CsReOF$_6$ (P2$_1$/c, no. 14) by DFT-r2SCAN -> occupation n_5p per Cs atom 6.0, VBM-referenced center of mass of the occupied Cs 5p partial DOS -4.04 eV, occupation n_5d per Re atom 3.5, VBM-referenced center of mass of the occupied Re 5d partial DOS -5.00 eV, occupation n_2p per O atom 4.4, VBM-referenced center of mass of the occupied O 2p partial DOS -2.32 eV
MgIn$_4$Sn (P$\bar{6}$m2, no. 187) by DFT-r2SCAN -> occupation n_5s per In atom 1.4, E$_F$-referenced center of mass of the occupied In 5s partial DOS -4.60 eV, occupation n_5p per In atom 1.9, E$_F$-referenced center of mass of the occupied In 5p partial DOS -3.53 eV, occupation n_5s per Sn atom 1.6, E$_F$-referenced center of mass of the occupied Sn 5s partial DOS -6.47 eV
UTcNi2 (P4/mmm) by DFT-r2SCAN -> occupation n_6d per U atom 3.5, E$_F$-referenced center of mass of the occupied U 6d partial DOS -3.27 eV, occupation n_5f per U atom 2.9, E$_F$-referenced center of mass of the occupied U 5f partial DOS -1.63 eV, occupation n_4d per Tc atom 6.1, E$_F$-referenced center of mass of the occupied Tc 4d partial DOS -2.39 eV
CaFeSi (P4/nmm) by DFT-r2SCAN -> occupation n_3d per Fe atom 6.8, E$_F$-referenced center of mass of the occupied Fe 3d partial DOS -2.53 eV, occupation n_3p per Si atom 3.8, E$_F$-referenced center of mass of the occupied Si 3p partial DOS -2.66 eV